The reaction O-InMe2* + H2O → O-InMe(OH)* + CH4 (co-reactant's ligand exchange; following O-H* + InMe3 → O-InMe2* + CH4; the grafted In is bonded to one O and one OH of the surface) on hydroxylated wurtzite ZnO(0001), with 5.6 bridging OH per nm² (1.08 nm² cell) was studied in transition-state theory on ωB97M-V//r2SCAN+rVV10 (remark: r2SCAN+rVV10 missed its lab check on barriers; the polar slab has an unscreened field), where its log10 of the rate in s⁻¹ per unoccupied site for gas-phase reactant at 1 Torr crossing the barrier at 200 °C equals 0.0, its log10 of the rate in s⁻¹ per unoccupied site for gas-phase reactant at 1 Torr crossing the barrier at 300 °C equals 0.2, its log10 of the rate in s⁻¹ per unoccupied site for gas-phase reactant at 1 Torr crossing the barrier at 400 °C equals 0.3, its log10[k(100 °C)/s⁻¹], starting from the adsorbed state equals -2.9, its log10[k(200 °C)/s⁻¹], starting from the adsorbed state equals 0.3 and its log10[k(300 °C)/s⁻¹], starting from the adsorbed state equals 2.4.
Within DFT (PBEsol), La-substituted wurtzite Al0.67Sc0.33N (16.7% cation-site substitution) ((0001) thin film under +2% biaxial strain, one quasirandom Al24Sc16La8N48 supercell) (remark: the same calculation in r2SCAN+rVV10 missed its lab check) is found to have a thickness-mode electromechanical coupling coefficient kt² of 21.0 %.
The reaction In* + 3 F* + Hacac(g) → In vacancy + InF2(acac)(g) + HF(g) at a top In atom (originally bonded to 6 F) on InF3(01-12) (1.17 nm² cell) was studied in HSE06-D3(BJ)//r2SCAN+rVV10 (remark: r2SCAN+rVV10 missed its lab check on which materials etch), where its overall reaction energy per atom removed equals 3.91 eV.
The vacancy–oxygen complex (VSi–OC) in zinc-blende SiC (3C polytype, charge -1, spin 1/2, about Cs symmetry, nucleus: O with 3 Si at 1.83 Å, part of the defect, 3.5 Å from the atom with the most spin) was studied in r2SCAN on HSE06 geometries (remark: in a test radical the isotropic part was over 25% off the all-electron value), where its ¹⁷O isotropic hyperfine coupling constant equals 2.89 MHz and its ¹⁷O axial hyperfine parameter b with A∥ = a + 2b equals -0.28 MHz.